[r2SCAN ΔSCF on r2SCAN+rVV10 geometries] amorphous HfO2 bearing 6.7 OH groups per square nanometer, Cl atom (in Cl5W; bonded to W, and to Hf of the surface) of reacted WCl6 (split into Cl5W (on Hf and O) and Cl (on Hf)), at a coverage of 0.84/nm² (remark: its lab check passed, but had no case like this; one small patch, and a learned potential made the glass; other products may be lower): core-level Cl 2p3/2 binding energy (from the vacuum level of the adsorbate-free surface, calibrated to one measured line) = 203.85 eV
[optB86b-vdW on r2SCAN geometries] VN [P-6m2], In diffusion by exchange with a vacancy, solute In substituted for N plus an N vacancy as the starting pair, whose minimum-energy configuration has In on the V site, rich conditions bounded by the pure elements or by vacancies forming spontaneously, ignoring competing phases (remark: the same calculation in r2SCAN missed its lab check; a structure wasn't relaxed in its final electronic state; an upper bound; diffusion in real samples may be far faster): activation energy of diffusion with equilibrium vacancies (V-rich) = 3.54 eV, activation energy of diffusion with equilibrium vacancies (N-rich) = 6.28 eV
[r2SCAN-D4//ωB97X-D3(BJ)] gas-phase dissociation CrCpF → CrCp + F (remark: not checked against measurements): bond dissociation energy at 0 K = 5.73 eV
[LDA + Landauer transport] Co substituting for Ni at the Σ5 (210)[001] symmetric tilt grain boundary in CsCl-type NiAl, 5.45 solute atoms per nm² (remark: the same calculation in r2SCAN missed its lab check on pure metals' clean boundaries; the solute hardly binds there; the solute's site lies off the boundary plane; what a magnetic solute adds depends strongly on the functional; the functionals differ on the solute's moment; may not be converged; its magnetic state is unsure): specific resistance of one spin channel alone (spin up) = 1.98 fΩ m², specific resistance of one spin channel alone (spin down) = 1.98 fΩ m²